Simulation summary

monoclinic Pb2HfZrO6 (Cm) was studied in HSE06 with spin-orbit coupling where it matters, averaged at 300 K, where its average hole effective mass (HSE06) equals 0.63 mₑ.